Computed values

According to r2SCAN+rVV10, ZrO2:Ca (Pca2₁, 6.25% cation-site substitution, 3.12% of O sites vacant for charge balance) ((001) film at 0% biaxial strain, one quasi-random Zr30Ca2O62 cell) (remark: the polar phase is strongly distorted) has a V per cation of 34.12 Å³, a mean displacement of the anions along the polar axis from the cubic fluorite positions of 0.179 angstrom and an average in-plane stress (positive = tensile, negative = compressive) of 0.0 GPa.

At the r2SCAN+rVV10 level, halite-structured AlN with a cation-site Ca occupancy of 6.25% and compensating nitrogen vacancies making up 2.08% of the N sublattice (stress-free, one quasi-random Al45Ca3N47 cell) shows a V per cation of 17.24 Å³.

At the r2SCAN+rVV10 level, polar orthorhombic (Pca21) Hf0.5Zr0.5O2 with Tm on 6.25% of the cation sites and compensating vacancies on 1.56% of the O sites (stress-free, one quasi-random Hf15Zr15Tm2O63 cell) shows a V per cation of 33.80 Å³ and a mean displacement of the anions along the polar axis from the cubic fluorite positions of 0.273 angstrom.

According to r2SCAN+rVV10, wurtzite AlN co-doped with Ca (16.7% of cation sites) and Zr (16.7% of cation sites) ((0001) film at +3% biaxial strain, one quasi-random Al32Ca8Zr8N48 cell, lowest unconstrained path found for polarization reversal in 48 formula units) has a transition-state cell volume normalized per cation site of 24.86 Å³, a ratio of lattice constants c/a at the transition state of 1.455 and a computed electronic band gap (at the transition state) of 2.16 eV.

According to r2SCAN+rVV10, wurtzite AlN with hafnium substituted on 6.25% of cation sites and a compensating cation-vacancy concentration of 2.08% of cation sites ((0001) film at +3% biaxial strain, one quasi-random Al44Hf3N48 cell, uniform polarization reversal through the layered hexagonal structure) has a transition-state cell volume normalized per cation site of 19.56 Å³, a ratio of lattice constants c/a at the transition state of 1.337 and a computed electronic band gap (at the transition state) of 3.27 eV.

According to r2SCAN+rVV10, ZrO2:La (Pca2₁, 6.25% cation-site substitution, 1.56% of O sites vacant for charge balance) (clamped to the polar phase's (001) plane at +1% biaxial strain, in its own lowest orientation, one quasi-random Zr30La2O63 cell) has a V per cation of 34.83 Å³ and an average in-plane stress (positive = tensile, negative = compressive) of 1.9 GPa.

According to r2SCAN+rVV10, Pca2₁ HfO2:N (3.12% anion-site substitution, 1.56% of O sites vacant for charge compensation) ((111) film at +2% biaxial strain, Hf32O61N2 cell, uniform polarization reversal with oxygen crossing the cation planes, through Pbcm) has a transition-state cell volume normalized per cation site of 33.47 Å³ and a computed electronic band gap (at the transition state) of 3.62 eV.

At the r2SCAN+rVV10 level, polar orthorhombic (Pca21) Hf0.5Zr0.5O2 with Ba on 6.25% of the cation sites and W on 6.25% of the cation sites (stress-free, one quasi-random Hf14Zr14Ba2W2O64 cell) shows a V per cation of 34.70 Å³ and a mean displacement of the anions along the polar axis from the cubic fluorite positions of 0.251 angstrom.

According to r2SCAN+rVV10, polar orthorhombic (Pca21) Hf0.5Zr0.5O2 with Y on 9.38% of the cation sites and V on 9.38% of the cation sites (stress-free, one quasi-random Hf13Zr13Y3V3O64 cell) (remark: the polar phase is strongly distorted) has a V per cation of 34.12 Å³ and a mean displacement of the anions along the polar axis from the cubic fluorite positions of 0.186 angstrom.

At the r2SCAN+rVV10 level, polar orthorhombic (Pca21) ZrO2 with In on 6.25% of the cation sites and compensating vacancies on 1.56% of the O sites ((111) film at -2% biaxial strain, one quasi-random Zr30In2O63 cell, uniform polarization reversal with oxygen crossing the cation planes, through Pbcm) shows a transition-state cell volume normalized per cation site of 32.92 Å³ and a computed electronic band gap (at the transition state) of 3.79 eV.

At the r2SCAN+rVV10 level, wurtzite Zn0.67Mg0.33O doped with 16.7% Sr on the cation sites (stress-free, one quasi-random Zn24Mg16Sr8O48 cell) shows a V per cation of 25.67 Å³, a ratio of lattice constants c/a of 1.560 and a ⟨u⟩ of 0.3904.

According to r2SCAN+rVV10, the antipolar Pbca phase of Hf0.25Zr0.75O2 with Gd substituted on 12.5% of the cation sites and 3.12% of the O sites vacant for charge compensation (stress-free, one quasi-random Zr21Hf7Gd4O62 cell) has a V per cation of 34.48 Å³.